[r2SCAN+rVV10] PtSnF8 (platinum tin fluoride) [C2]: net moment = 0.00 μB per atom